pristine NiAl (110) facet, surface Ni atom (bonded to 6 Al and 3 Ni, and to C of the adsorbate; 0.1 Å below the adsorbate-free surface's top heavy atom; one of 2 alike) beside reacted CF (split into C (on Al and Ni) and F (on Al)), coverage 1.08 per nm²; PBEsol ΔSCF on r²SCAN+rVV10 geometries (remark: its lab check passed, but had no case like this; other products may be lower); nickel 2p3/2 electron binding energy below the Fermi level after calibration against a single experimental peak 853.03 eV; nickel 2p3/2 core-electron binding energy shift (ΔCEBE) from the same level in the substrate 0.16 eV